With r2SCAN+rVV10 with HSE06 band edges, we obtain for the trigonal La$_2$O$_2$S(0001)/trigonal CaMg$_2$N$_2$(10-11) interface, fit 4 a valence band offset E$_v$(film) − E$_v$(substrate) of -1.82 eV and a conduction band offset E$_c$(film) − E$_c$(substrate) of -1.04 eV.
With r2SCAN+rVV10 with HSE06 band edges, we obtain for the hexagonal BeO(10-10)/orthorhombic MgB$_4$(001) interface a valence band offset E$_v$(film) − E$_v$(substrate) of -4.92 eV and a conduction band offset E$_c$(film) − E$_c$(substrate) of 4.00 eV.
With r2SCAN+rVV10 with HSE06 band edges, we obtain for the B1 MgO(100)/B1 KF(100) interface a valence band offset E$_v$(film) − E$_v$(substrate) of 2.85 eV and a conduction band offset E$_c$(film) − E$_c$(substrate) of 1.14 eV.
Calculations on the orthorhombic CaTiO$_3$(100)/orthorhombic GdAlO$_3$(001) interface with r2SCAN+rVV10 with HSE06 band edges (remark: 4f levels left out) yield a valence band offset E$_v$(film) − E$_v$(substrate) of -0.215 eV and a conduction band offset E$_c$(film) − E$_c$(substrate) of -3.13 eV.
Calculations on the hexagonal WSe$_2$(0001)/orthorhombic ScAlN$_2$(010) [wurtzite (10-10)] interface, fit 2 with r2SCAN+rVV10 with HSE06 band edges yield a valence band offset E$_v$(film) − E$_v$(substrate) of -0.0892 eV and a conduction band offset E$_c$(film) − E$_c$(substrate) of -2.88 eV.
With r2SCAN+rVV10 with HSE06 band edges, we obtain for the hexagonal GaN(10-10)/4H SiC(10-10) interface a valence band offset E$_v$(film) − E$_v$(substrate) of -0.648 eV and a conduction band offset E$_c$(film) − E$_c$(substrate) of -0.590 eV.
With r2SCAN+rVV10 with HSE06 band edges, we obtain for the cubic CdSe(110)/cubic Cu$_3$TaS$_4$(110) interface a valence band offset E$_v$(film) − E$_v$(substrate) of -0.232 eV and a conduction band offset E$_c$(film) − E$_c$(substrate) of -1.69 eV.
Calculations on the cubic CsF(110)/rhombohedral perovskite CsGeI$_3$(11-20) interface with r2SCAN+rVV10 with HSE06 band edges yield a valence band offset E$_v$(film) − E$_v$(substrate) of -2.07 eV and a conduction band offset E$_c$(film) − E$_c$(substrate) of 4.20 eV.
With r2SCAN+rVV10 with HSE06 band edges, we obtain for the cubic ZnS(110)/monoclinic TiS$_3$(10-1) interface a valence band offset E$_v$(film) − E$_v$(substrate) of -0.926 eV and a conduction band offset E$_c$(film) − E$_c$(substrate) of 1.39 eV.
Calculations on the tetragonal Zr$_3$GeO$_8$(001)/orthorhombic Sr$_2$Ge(100) interface with r2SCAN+rVV10 with HSE06 band edges yield a valence band offset E$_v$(film) − E$_v$(substrate) of -3.28 eV and a conduction band offset E$_c$(film) − E$_c$(substrate) of 1.65 eV.
Calculations on the SiC(110) (F-43m)/orthorhombic BaCeO$_3$(001) interface with r2SCAN+rVV10 with HSE06 band edges yield a valence band offset E$_v$(film) − E$_v$(substrate) of 1.70 eV and a conduction band offset E$_c$(film) − E$_c$(substrate) of 0.0274 eV.
With r2SCAN+rVV10 with HSE06 band edges, we obtain for the cubic RbCl(100)/trigonal AgScSe$_2$(10-10) interface a valence band offset E$_v$(film) − E$_v$(substrate) of -2.49 eV and a conduction band offset E$_c$(film) − E$_c$(substrate) of 2.45 eV.
With r2SCAN+rVV10 with HSE06 band edges, we obtain for the orthorhombic antiperovskite Ba$_3$GeO(010)/tetragonal TeO$_2$(100) interface a valence band offset E$_v$(film) − E$_v$(substrate) of 2.56 eV and a conduction band offset E$_c$(film) − E$_c$(substrate) of -0.986 eV.
Calculations on the hexagonal BeO(0001)B/palmierite-type Ba$_3$P$_2$O$_8$(0001) interface, fit 2 with r2SCAN+rVV10 with HSE06 band edges yield a valence band offset E$_v$(film) − E$_v$(substrate) of -0.888 eV and a conduction band offset E$_c$(film) − E$_c$(substrate) of 1.65 eV.
Calculations on Fm-3m RbF(100) on P-4m2 AlInP2(100) [zincblende (110)], fit 2 with r2SCAN+rVV10 with HSE06 band edges yield a valence band offset E$_v$(film) − E$_v$(substrate) of -4.21 eV and a conduction band offset E$_c$(film) − E$_c$(substrate) of 1.35 eV.
With r2SCAN+rVV10 with HSE06 band edges, we obtain for the cubic GaAs(110)/orthorhombic OsAs$_2$(001) interface, fit 2 a valence band offset E$_v$(film) − E$_v$(substrate) of 0.104 eV and a conduction band offset E$_c$(film) − E$_c$(substrate) of 0.155 eV.
With r2SCAN+rVV10 with HSE06 band edges, we obtain for the trigonal MgCl$_2$(0001)/α-NaFeO2-type KBiS$_2$(10-11) interface a valence band offset E$_v$(film) − E$_v$(substrate) of -4.04 eV and a conduction band offset E$_c$(film) − E$_c$(substrate) of 1.27 eV.
With r2SCAN+rVV10 with HSE06 band edges, we obtain for the orthorhombic Ag$_3$PS$_4$(100)/orthorhombic Ba$_2$ZnAs$_2$(010) interface a valence band offset E$_v$(film) − E$_v$(substrate) of -1.85 eV and a conduction band offset E$_c$(film) − E$_c$(substrate) of -0.668 eV.
Calculations on P-3m1 CaO2H2(0001) on P-3m1 SrMg2N2(0001) with r2SCAN+rVV10 with HSE06 band edges yield a valence band offset E$_v$(film) − E$_v$(substrate) of -2.39 eV and a conduction band offset E$_c$(film) − E$_c$(substrate) of 0.806 eV.
With r2SCAN+rVV10 with HSE06 band edges, we obtain for the cubic In$_2$O$_3$(100)/trigonal SrSb$_2$O$_6$(10-12) interface a valence band offset E$_v$(film) − E$_v$(substrate) of 0.614 eV and a conduction band offset E$_c$(film) − E$_c$(substrate) of -1.64 eV.
Calculations on the tetragonal CaHCl(001)/cubic SrTiO$_3$(100) interface with r2SCAN+rVV10 with HSE06 band edges yield a valence band offset E$_v$(film) − E$_v$(substrate) of -0.663 eV and a conduction band offset E$_c$(film) − E$_c$(substrate) of 0.923 eV.
With r2SCAN+rVV10 with HSE06 band edges, we obtain for the cubic SrF$_2$(111)/rhombohedral InSe(0001) interface, fit 2 a valence band offset E$_v$(film) − E$_v$(substrate) of -3.80 eV and a conduction band offset E$_c$(film) − E$_c$(substrate) of 4.15 eV.
With r2SCAN+rVV10 with HSE06 band edges, we obtain for the cubic KCl(100)/trigonal Te(10-10) interface a valence band offset E$_v$(film) − E$_v$(substrate) of -2.87 eV and a conduction band offset E$_c$(film) − E$_c$(substrate) of 3.31 eV.
Calculations on the tetragonal AgInSe$_2$(103)/chalcopyrite CuInTe$_2$(103) interface with r2SCAN+rVV10 with HSE06 band edges yield a valence band offset E$_v$(film) − E$_v$(substrate) of -0.619 eV and a conduction band offset E$_c$(film) − E$_c$(substrate) of -0.568 eV.